compound; space group; case; method; remark; result
D022 ZrAl3; I4/mmm; (100) surface, 4.0 Å film; PBE; -; "average nearest-neighbor distance 2.738 Å; separation of the film's two opposite outermost atomic planes 2.258 Å; shortest interatomic distance 2.702 Å"
BaAl4; I4/mmm; (100) surface, 4.5 Å film; PBE; doubtful: it includes the strain energy of another functional's geometry; surface energy σ 0.80 J m-2
S3SeWZr; P3m1, #156; neutral S on the Se site, 24-atom cell; GFN1-xTB (tight binding); doubtful: it relaxed to a cell whose proportions differ from the given one's by over 8%; electronic density of states near the Fermi level (within about 0.4 eV) 0.265 states/eV per atom
IrZr2; I4/mcm, #140; Ag on the Ir site, 1 in 8; PET-OMAD-S (machine-learned potential); -; substitution energy 2.01 eV